DFT results

crystal, space group, theory, result
tetragonal BiAg2Mg3, No. 123, r²SCAN, interband ε2 at 3 eV 5.4; interband ε2 at 5 eV 2.8
monoclinic GaKGeS4, No. 4, r2SCAN+rVV10, minimum germanium–sulfur bond distance d_min 2.20 Å; minimum gallium–sulfur bond distance d_min 2.22 Å; minimum potassium–sulfur bond distance d_min 3.23 Å
orthorhombic La2TeO6 (lanthanum orthotellurate), No. 19, r²SCAN, n(La 5d) per atom summed over filled states 1.1; La 5d-band center vs. VBM (occupied states) -2.19 eV; n(La 4f) per atom summed over filled states 0.2; La 4f-band center vs. VBM (occupied states) -1.28 eV; n(Te 5s) per atom summed over filled states 0.7; Te 5s-band center vs. VBM (occupied states) -8.46 eV
Ti4NbIr5, P4/mmm, r²SCAN, main component Vzz of the EFG tensor at Nb -1.07 ×10²¹ V/m²; EFG asymmetry parameter η at the Nb site 0.00; magnitude of the Nb quadrupole coupling constant 8.27 MHz; highest NQR transition frequency for Nb 1.38 MHz
orthorhombic IrCoMnW, No. 47, r²SCAN, interband ε2 at 3 eV 27; interband ε2 at 5 eV 9.5
trigonal Zr3C2, No. 164, r²SCAN, n(Zr 4d) per atom summed over filled states 2.8; n(C 2p) per atom summed over filled states 3.3; centre of gravity of the occupied C 2p states with respect to the Fermi energy -3.25 eV
hexagonal Ga3AgCa3Si2, No. 189, r²SCAN, n(Si 3p) per atom summed over filled states 3.5; centre of gravity of the occupied Si 3p states with respect to the Fermi energy -2.42 eV
cubic CoAsTe, No. 198, r²SCAN, minimum cobalt–arsenic bond distance d_min 2.43 Å; minimum cobalt–tellurium bond distance d_min 2.54 Å